DFT results

According to HSE06, ordered Hg0.25Zn0.75Se(010) in Pmn21 (HgZnSe termination above Se, from the bulk band edges) has an ionization energy of 6.11 eV.
According to HSE06, the (0001) surface of Ba2InRuO6 in P-3m1 (ending in half a plane of In over 3 O, from the bulk band edges) has an ionization energy of 5.47 eV.
According to r2SCAN, NaNb6O15F(010) in Amm2 (Nb2O3 termination above O) has an occupied surface-state energy referenced to the valence band top of 0.63 eV and a mean tensile surface stress (τ_11 + τ_22)/2 of 3.6 N/m.
At the HSE06 level, interstitial hydrogen in alpha-GaGeTe shows a (-1/+1) defect level above the top of the valence band of 0.28 eV and a (-1/+1) defect level below the bottom of the conduction band of 0.61 eV.